DFT results

crystal & symmetry & method & result \\
\hline
melilite-type CuBa2Ge2O7 & - & PBEsol+U & maximum site-projected spin moment 0.691 μB \\
orthorhombic Cu5Pt6W & Cmmm, No. 65 & SevenNet-l3i5 (machine-learned potential) & G_Hill 58.70 GPa; E_VRH 159.8 GPa; isotropic Poisson ratio (VRH) 0.361; longitudinal wave velocity of the polycrystalline aggregate 4.073 km s⁻¹; transverse elastic wave velocity in the polycrystal 1.900 km s⁻¹; Debye temperature from elastic constants 262.9 K \\